Simulation summary

crystal, space group, method, formation enthalpy [eV/atom]
inverse spinel nickel gallium oxide, "Imma, #74", r2SCAN+U, -1.85
MgZnAl4, Pmmm, r2SCAN meta-GGA, 0.04
orthorhombic SnLa6P4, "Cmcm, #63", r2SCAN+rVV10, -1.54
D019 AlLa3, -, r2SCAN meta-GGA, -0.26
Li3VO4, Pnma, r2SCAN meta-GGA, -2.55
La(SH)2Br, P21/m, r2SCAN meta-GGA, -1.33
cubic AgCu2Zr, "Fm-3m, #225", r2SCAN meta-GGA, -0.07
orthorhombic Ag5MgSr6, "Immm, #71", r2SCAN meta-GGA, -0.18
tetragonal Ti3Bi2Sm2O12, "I4/mmm, #139", r2SCAN meta-GGA, -2.95
monoclinic CrAg2F7, "C2/c, #15", r2SCAN+U, -1.92
triclinic PtAg5Cl12, "P-1, #2", r2SCAN+rVV10, -0.64
monoclinic CrIn2ZnCl6, "Cm, #8", r2SCAN+U+rVV10, -1.15
rhombohedral Co3NiBaO8, "R-3m, #166", r2SCAN+U, -1.38
trigonal Y2CClF, "P3m1, #156", r2SCAN+rVV10, -2.29
monoclinic CrFrP2S7, "C2, #5", r2SCAN+rVV10, -0.74
tetragonal AlSrBa, "I4mm, #107", r2SCAN meta-GGA, -0.10
triclinic C9H15NO7S, "P1, #1", r2SCAN+rVV10, -0.46
monoclinic In3Ag2Y2, "C2/m, #12", r2SCAN meta-GGA, -0.42
tetragonal HgTl4Cl6, "P4/mnc, #128", r2SCAN+rVV10, -1.13
hexagonal Ni4YbCaGe2, "P-6m2, #187", r2SCAN meta-GGA, -0.48
monoclinic Ir7ScCa2P3, "Cm, #8", r2SCAN meta-GGA, -0.87
tetragonal Tl2Hg2Ba, "P4_2/mnm, #136", r2SCAN meta-GGA, -0.39
monoclinic TbLa2Cs3S6, "C2/m, #12", r2SCAN+rVV10, -2.18
VSi, P213, r2SCAN meta-GGA, -0.45